First-principles data

1. ZnCdAsH (space group R-3m): HSE06 calculated minimum direct band gap 1.784 eV
2. AgS2TaO7 (space group Cmcm), biaxial ε_∥ = +1.6%, (100) plane: LAK calculated minimum direct band gap 2.794 eV
3. Mg2GeO4 (space group I-42d), -3% biaxial strain in the (001) plane: HSE06 calculated minimum direct band gap 5.192 eV, strain energy 8.551 meV per atom, average in-plane normal stress (+ tensile, − compressive) -3.466 GPa; vs experimental value: Mg2GeO4 (spinel, Fd-3m): optical gap 5.1 eV (film, spectroscopic ellipsometry)
4. SnPb4Se5 (space group R-3m), pressurized to 1.5 GPa: HSE06 calculated minimum direct band gap 0.404 eV
5. ordered CuInSeTe0.5S0.5 (space group P1): r2SCAN0 calculated minimum direct band gap 1.703 eV
6. CSe2 (space group Cmce), pressurized to 4.5 GPa: HSE06 calculated minimum direct band gap 1.877 eV
7. SO3 (space group P-421c), pressurized to 2 GPa: LC-ωPBE calculated minimum direct band gap 13.55 eV
8. Zn2Sr2As3 (space group C2/m), biaxial ε_∥ = -3.6%, (001) plane: r²SCAN (remark: doubtful: the gap is so narrow that the bands may be crossed or inverted) calculated minimum direct band gap 0.100 eV
9. C4H5N3O2 (space group P1), ε_[010] = -2%, uniaxial: HSE06+D3 calculated minimum direct band gap 3.351 eV, reciprocal of the direction-averaged inverse hole effective mass 1.574 m_e, strain energy 0.699 meV per atom, uniaxial tensile stress (negative in compression) -0.706 GPa
10. C2H12B2N2 (space group P21/c): GW (G₀W₀@r2SCAN) calculated minimum direct band gap 9.409 eV
11. HgKO (space group C2/m): HSE06@PBE calculated minimum direct band gap 1.973 eV
12. Sb2S7 (space group P-1), under biaxial strain of -3% in the (001) plane, other dimensions fixed: PBE0 calculated minimum direct band gap 2.665 eV
13. RbK2AsF6 (space group Fm-3m): PBEsol calculated minimum direct band gap 4.166 eV
14. Si3GeS8 (space group I-42m): rev-vdW-DF2 calculated minimum direct band gap 1.324 eV
15. ordered Ba2GeN2BrI0.5Cl0.5 (space group P1): HSE06 calculated minimum direct band gap 4.047 eV
16. Pt3Sn2S5Se5 (space group P3m1), pressurized to 2 GPa: HSE06+D3(BJ) calculated minimum direct band gap 1.480 eV